Computed values

According to r2SCAN+D3(BJ)-ATM, KP3 (I4/mcm) (on the lattice of RbP3) has a lowest optical phonon at the zone centre (negative if imaginary) of 31.93 cm⁻¹, a mean electronic relative permittivity of 4.782 and a long-wavelength refractive index (mean over directions) of 2.187.
According to PET-MAD-S 1.6 (machine-learned potential), Sc2SbSe (P-6m2) has a volume of 23.4 Å³/atom.
According to PBEsol, AgMgAsS4 (I-4) has a lowest optical phonon at the zone centre (negative if imaginary) of 63.34 cm⁻¹, a mean electronic relative permittivity of 7.565, a long-wavelength refractive index (mean over directions) of 2.751 and a birefringence (extraordinary less ordinary index) of -0.104.
According to r2SCAN, BaSrCrTaO6 (F-43m) (at 8 GPa) (remark: not the ground state) has a volume of 12.2 Å³/atom.
According to r2SCAN+rVV10, Ni2CuGa4 (I4/mmm) has a calculated band gap of 0.00 eV.
At the PBEsol level, tetragonal BaWO4 shows a shear modulus (Hill average) of 25.12 GPa, a Young's modulus (Hill average) of 66.54 GPa, an elastic constant C11 of 98.10 GPa, an elastic constant C12 of 59.65 GPa, an elastic constant C13 of 44.13 GPa and an elastic constant C33 of 83.16 GPa.
At the r2SCAN+SOC level, MgLaPt (P4/nmm) shows a density of states within about 0.2 eV of the Fermi level of 0.635 states/eV per atom.
At the r2SCAN level, KSe (P6_3/mmc) (on the lattice of KTe) shows a lowest optical phonon at the zone centre (negative if imaginary) of 22.57 cm⁻¹.
According to MACE-MPA-0 (machine-learned potential), Sr2Au2ZnSi5 (Amm2) (+0.5% uniaxial strain along [100]) has a lowest optical phonon at the zone centre (negative if imaginary) of 60.84 cm⁻¹.
At the LDA level, Cu10InSn (C2/m) shows a density of states within about 0.4 eV of the Fermi level of 0.282 states/eV per atom.
At the PBEsol level, CsZnScF6 (P312) shows an energy of formation of -3.18 eV/atom.
At the r2SCAN level, InGaBAlP4 (Pm) shows an energy of formation of -0.29 eV/atom.